{"compound": "tetragonal Ag2CdSiTe4", "space_group": "No. 121", "system": "at 300 K", "method": "r2SCAN+rVV10", "lattice thermal conductivity [W/(m K)]": 0.76, "isotopically pure lattice thermal conductivity [W/(m K)]": 0.77, "lattice thermal conductivity in 100 nm grains [W/(m K)]": 0.58, "lattice thermal diffusivity [mm²/s]": 0.60, "isochoric heat capacity [MJ/(m³ K)]": 1.28, "heat capacity weighted anharmonic linewidth percent of frequency": 5.4}